Computed values

We ran r²SCAN on Cs3W2Si2N8 (P-4m2) and found that its shear modulus μ is 51 GPa and its modulus of elasticity in tension is 136 GPa.

When YNi4As2 (P4_2/mnm) is calculated with r²SCAN, the shear modulus μ is 70 GPa and the modulus of elasticity in tension is 182 GPa.

When Co4Sc3Cr2V3O16 (P2_1) is calculated with r²SCAN, the shear modulus μ is 68 GPa and the modulus of elasticity in tension is 182 GPa.

When ordered CuIn0.5Al0.5O2 (P2/c) is calculated with r²SCAN, the shear modulus μ is 60 GPa and the modulus of elasticity in tension is 160 GPa.

When NaLiSr4BiAsTe2 (Pmmn) is calculated with r²SCAN+rVV10, the shear modulus μ is 23 GPa and the modulus of elasticity in tension is 56 GPa.

We ran r²SCAN on MnVO3 (P-1) and found that its shear modulus μ is 68 GPa and its modulus of elasticity in tension is 181 GPa.

When KNi2AlO6 (P63/m) is calculated with r²SCAN+U, the shear modulus μ is 41 GPa and the modulus of elasticity in tension is 103 GPa.

We ran r²SCAN+rVV10 on SrPdO3 (P6_3cm) and found that its shear modulus μ is 46 GPa and its modulus of elasticity in tension is 117 GPa.

We ran r²SCAN on chernovite (yttrium arsenate) and found that its shear modulus μ is 60 GPa and its modulus of elasticity in tension is 156 GPa.

We ran r²SCAN+rVV10 on MgIn2SeS3 (P41) and found that its shear modulus μ is 27 GPa and its modulus of elasticity in tension is 71 GPa.

We ran r²SCAN on BaMn3Co8Ge3As2 (P-4m2) and found that its shear modulus μ is 47 GPa and its modulus of elasticity in tension is 122 GPa.

When Mn4Rh3Te4 (P-43m) is calculated with r²SCAN, the shear modulus μ is 29 GPa and the modulus of elasticity in tension is 78 GPa.